{"formula": "gas-phase abstraction from SiHCl3 by atomic fluorine to form SiCl3 and HF", "xc": "PW6B95-D3(BJ) on a saddle from the learned potential OrbMol-v2", "remark": "not checked against measurements; DFT didn't confirm this saddle", "transition-state electronic energy relative to the separated reactants (doublet path) [kJ/mol]": -4.5}
{"formula": "gas-phase ligand exchange Nb((CH3)3CN)(N(CH3)2)3 + Si2H6 → NbH((CH3)3CN)(N(CH3)2)2 + CH3N(CH3)SiH2SiH3", "xc": "r2SCAN-D4 on a saddle from the learned potential OrbMol-v2", "remark": "not checked against measurements; DFT didn't confirm this saddle", "transition-state electronic energy relative to the separated reactants (singlet path) [kJ/mol]": 11.4}
{"formula": "gas-phase protolysis Rh(C2H4)2(acac) + HI → Rh(C2H4)2I + Hacac", "case": "Hacac: acetylacetone (enol), acac: acetylacetonate", "xc": "ωB97M-V on a saddle from the learned potential OrbMol-v2", "remark": "not checked against measurements; DFT didn't confirm this saddle", "transition-state electronic energy relative to the separated reactants (singlet path) [kJ/mol]": 9.1}